Calculated properties

1. Nb6Mo2Ga in P-3m1: r²SCAN Im ε_inter at ħω = 0.5 eV 122, Im ε_inter at ħω = 0.75 eV 86, Im ε_inter at ħω = 1 eV 71, Im ε_inter at ħω = 1.25 eV 62, Im ε_inter at ħω = 1.5 eV 46, Im ε_inter at ħω = 2 eV 28
2. Cu15Au4Ge in P4/mmm, tetragonal: r²SCAN Im ε_inter at ħω = 0.5 eV 108, Im ε_inter at ħω = 0.75 eV 37, Im ε_inter at ħω = 1 eV 16, Im ε_inter at ħω = 1.25 eV 9.5, Im ε_inter at ħω = 1.5 eV 7.2, Im ε_inter at ħω = 2 eV 9.2
3. BaRh4Bi12 in Im-3, cubic: r2SCAN+rVV10 Im ε_inter at ħω = 3 eV 16, Im ε_inter at ħω = 5 eV 6.4
4. MgAl3Ge3 in R-3, rhombohedral: r²SCAN Im ε_inter at ħω = 0.5 eV 11, Im ε_inter at ħω = 0.75 eV 16, Im ε_inter at ħω = 1 eV 14, Im ε_inter at ħω = 1.25 eV 10, Im ε_inter at ħω = 1.5 eV 7.4, Im ε_inter at ħω = 2 eV 6.6